When monoclinic HgZnSe2 (space group No. 8) (Pm atomic arrangement with 50% mixed pairs) is calculated with Stillinger-Weber (force field), the total energy with respect to the R3m-ordered phase is 0.013 meV atom⁻¹.